DFT results

H-covered Ge(001)-2×1, reaction SiHSiH3(g) + H* → SiH2(SiH3)* (insertion in a surface bond) at a surface Sn atom next to Ge, 2.56 nm² cell; r2SCAN+rVV10 (remark: a structure isn't fully relaxed); zero-point energy correction to the reaction energy from the separated reactants to the product: 0.14 eV
clean (001) face of TiSi2 in the C54 structure, O atom (bonded to C, and to Ti of the surface) of intact adsorbed acetylacetone (enol), adsorbed at a surface density of 0.64 × 10¹⁴ per cm²; PBEsol ΔSCF on r2SCAN+rVV10 geometries (remark: its lab check passed, but had no case like this; the thin slab distorts; the surface is metastable, as it has a lower form); O 1s core-electron binding energy (CEBE) from E_F on a scale anchored to one measured line: 531.57 eV
a 4-atom Mo cluster on bare monoclinic HfO2(-111), unreacted with the surface; r2SCAN+rVV10 (remark: this method missed its lab check); energy of the heaped or upright form less the flat-lying form: -0.03 eV
aqueous [CdCl4]²⁻, tetrahedral, singlet; B3LYP-D4/C-PCM with no outer waters; Cd-Cl distance: 2.521 Å
hydroxylated monoclinic ZrO2(-111) facet bearing 4.5 bridging OH groups per square nanometer, HfCl4 adsorbed on a full inhibitor layer of bis(dimethylamino)dimethylsilane (bound by SiMe2(NMe2)2 + H* → SiC4H12N* + C2H7N; 2.3 per nm²), less one molecule per cell,, cell footprint 1.33 nm²; transition-state theory on HSE06-D3(BJ)//r2SCAN+rVV10 (remark: not checked against measurements; with estimated vibrations); activation energy for molecular desorption from the Arrhenius equation at 250 °C: 3.49 eV; log10 of the rate coefficient for molecular desorption in s⁻¹ at 150 °C: -24.3; log10 of the rate coefficient for molecular desorption in s⁻¹ at 250 °C: -16.4; log10 of the rate coefficient for molecular desorption in s⁻¹ at 350 °C: -11.0
isolated system of one neutral iron atom and one neutral tantalum atom, Fe → Ta (at rest), vs. E_lab, classical scattering on the repulsive part of V(r), lowest state found; scalar-relativistic r2SCAN (remark: not checked against measurements); nuclear contribution to the stopping cross section at 131 eV: 178 eV Å²; nuclear contribution to the stopping cross section at 393 eV: 361 eV Å²; nuclear contribution to the stopping cross section at 1309 eV: 715 eV Å²; nuclear contribution to the stopping cross section at 3926 eV: 1200 eV Å²
amorphous 4:2:3 indium-gallium-zinc oxide, In atom (neighbours O at 2.07, 2.09, 2.14, 2.24 and 2.28 Å; nearest metal In at 3.23 Å; 2.23 Å from the defect) at an O vacancy holding one H (charge 0; as H on metal; the missing O was bonded to 1 In, 1 Ga and 2 Zn; nearest metals In at 1.7 Å, In at 2.2 Å, In at 2.3 Å, Zn at 2.9 Å and Ga at 3.4 Å); HSE06 on r2SCAN geometries (remark: not checked against measurements; a learned potential made the glass; this method's Ga and In couplings were 30 to 70% too small in two measured radicals; the isotropic part lacks core polarization; this form is never the stable one in HSE06); ¹¹⁵In Fermi contact hyperfine coupling: 64.1 MHz; weakest principal hyperfine coupling to the indium-115 nucleus: 51.6 MHz; principal ¹¹⁵In hyperfine coupling constant of intermediate magnitude: 53.6 MHz; ¹¹⁵In HFCC (largest-magnitude principal component): 87.1 MHz
TiAlN2 (I41/amd), Zn migration by the vacancy mechanism, an ordered alloy, on N's site, paired with a vacancy of N; DFT (r2SCAN) (remark: this method missed its lab check); extrinsic diffusion activation energy (fixed vacancy concentration): 2.58 eV
AlN (P63mc), ordered alloy with C on 1 of 8 N sites, wurtzite structure, neutral Al8N7C cell of symmetry Cm, in tension along [0001], other stresses relaxed; DFT (r2SCAN) (remark: the cell distorts with no load, and only one orientation of that was followed); transverse strain ε_⊥ orthogonal to [11-20] and the load under an applied tensile strain of 1%: -0.4 %; transverse strain ε_⊥ orthogonal to [11-20] and the load under an applied tensile strain of 2.5%: -0.9 %; transverse strain ε_⊥ orthogonal to [11-20] and the load under an applied tensile strain of 3.1%: -1.1 %
In(C2H3N3)(OH)(H2O)4²⁺ (aq), octahedral, singlet, ligand bound by 1 ring N, protonated at ring N; ligand, in any protonation state: 1,2,3-triazole; ωB97M-V/SMD//B3LYP-D4 with 12 explicit outer waters; Σq_IAO(outer H2O): 0.50 e
Ba2Bi3 (Immm), r2SCAN-optimized geometry with lattice parameters a < b < c; LAK (remark: without dispersion, so weakly bound layers or chains may lie too far apart); resistivity–mean free path product for transport along a, constant-λ approximation: 36.3 ×10⁻¹⁶ Ω m²; product of bulk resistivity and electron mean free path for current along b, with constant mean free path: 12.6 ×10⁻¹⁶ Ω m²; ρλ along the c axis at constant λ: 176 ×10⁻¹⁶ Ω m²; ρλ product (constant mean free path, from the direction-averaged conductivity): 26.6 ×10⁻¹⁶ Ω m²
rhombohedral barium titanate (R3m), B at the Ti position (BTi); hybrid DFT (HSE06) (remark: this charge state isn't settled); B–O nearest-neighbour bond length for charge +3: 1.42 Å; B dopant offset from the lattice site at q = +3: 0.83 Å; B–O nearest-neighbour bond length for charge +2: 1.42 Å; B dopant offset from the lattice site at q = +2: 0.75 Å; B–O nearest-neighbour bond length for charge -1: 1.39 Å; B dopant offset from the lattice site at q = -1: 1.02 Å
mixed NH2- and H-terminated Si(100)-(2×1), one of each on every dimer, NH2 all on one side of the dimer row, reaction N-H* + HfCl4 → N-HfCl3* + HCl (first ligand exchange), cell cross-section 1.18 nm² parallel to the surface; HSE06-D3(BJ)//r2SCAN+rVV10 (remark: r2SCAN+rVV10 missed its lab check on barriers; a higher saddle may lie on the way); activation barrier relative to the adsorbed state: 1.13 eV; energy of the transition state above the separated reactants: -0.86 eV; barrier for the back reaction out of an intermediate: 0.54 eV; overall reaction barrier, maximum energy rise from any state to a subsequent state, including product desorption: 2.27 eV
the Si adatom on Si-terminated C40 NbSi2(10-11), top atoms shifted to the lowest form found in the cut's own cell; DFT (r2SCAN) (remark: not checked against measurements; a lower path may exist; this form of the face wouldn't be stable in equilibrium); effective attempt frequency ν* (Vineyard) for migration across [010]: 38 THz; ν_imag at the saddle point (magnitude), across [010]: 1.6 THz
the gas-phase silylation Pt(MeCp)(CH3)3 + SiH4 → Pt(SiH3)(CH3)3 + MeCpH, MeCpH: 1-methylcyclopentadiene; ωB97X-D3(BJ); R_Pt–C (reacting bond in reactant 1): 2.31 Å; Mayer bond order of the reacting Pt-C bond in the first reactant: 1.36; Pt Hirshfeld charge (first reactant): 0.49 e; length of the reacting H–Si bond in the second reactant: 1.48 Å; BO_Mayer(H–Si) of the reacting bond in reactant 2: 0.96
bare RuAl(110), surface Al atom (bonded to 6 Ru and Al, and to N and Si of the adsorbate; 0.2 Å above the adsorbate-free surface's top heavy atom) beside reacted SiH3(NEt2) (split into C4H11NSi (on Al and Ru) and 2 × H (on Ru)), coverage 1.00 per nm²; PBEsol ΔSCF on r2SCAN+rVV10 geometries (remark: its lab check passed, but had no case like this; other products may be lower); E_B(Al 2p3/2) − E_B(substrate Al 2p3/2): 0.63 eV